At the MACE-MPA-0 (machine-learned potential) level, the copper silver gallium oxide CuAgGa<sub>2</sub>O<sub>4</sub> (P3m1, trigonal) (m/n superlattice, m = 1, n = 1) shows a formation energy per atom of -1.12 eV per atom.
At the MACE-MPA-0 (machine-learned potential) level, TaWSiGe (Pmm2, orthorhombic) (m/n superlattice, m = 1, n = 1) (remark: doubtful: it relaxed to a cell whose proportions differ from the given one's by over 8%) shows a formation energy per atom of -0.04 eV per atom.